First-principles data

We ran r2SCAN on NiAsP (Cc, no. 9) and found that its modulus of rigidity (G) is 64 GPa and its tensile modulus is 159 GPa. We ran r²SCAN+rVV10 on InSn2Bi (Pmmn, no. 59) and found that its modulus of rigidity (G) is 24 GPa and its tensile modulus is 64 GPa. We ran r²SCAN+U on Ac4FeAl3O12 (Im-3m) and found that its modulus of rigidity (G) is 126 GPa and its tensile modulus is 312 GPa. We ran r²SCAN+U on ferrous molybdate (P-1, no. 2) and found that its modulus of rigidity (G) is 57 GPa and its tensile modulus is 149 GPa. When Zr6Pd16Al7 (Fm-3m, no. 225) is calculated with r2SCAN, the modulus of rigidity (G) is 65 GPa and the tensile modulus is 172 GPa. When BeSiAs2 (Pmc21, no. 26) is calculated with r2SCAN, the modulus of rigidity (G) is 63 GPa and the tensile modulus is 152 GPa. We ran r2SCAN on Y12ScMg45 (R3m) and found that its modulus of rigidity (G) is 25 GPa and its tensile modulus is 63 GPa. We ran r2SCAN on La4GeN3 (P21/m, no. 11) and found that its modulus of rigidity (G) is 38 GPa and its tensile modulus is 101 GPa.